Simulation summary

With r2SCAN, we obtain for a (100) slab of Sc2Ru3Al (space group Cmmm, orthorhombic) (6.5 Å film) (remark: doubtful) a density of states within about 0.2 eV of the Fermi level of 0.926 states/eV per atom.
With PBEsol, we obtain for Ta3Mo3C4 (space group P4mm) a bulk modulus of 299 GPa.